We ran rev-vdW-DF2 on Bi(NS2)8(AsF6)7F6 in No. 12 and found that its magnetization M is 0.00 μ_B/atom.
We ran r2SCAN+rVV10 on Y3GaO in Cmcm and found that its magnetization M is 0.00 μ_B/atom.